Calculated properties

At the DFT-r2SCAN level, a (110)-oriented intermetallic Au2Ag8In surface (No. 12) (thickness t = 7.9 Å) shows an E_vac − EF of 4.2 eV.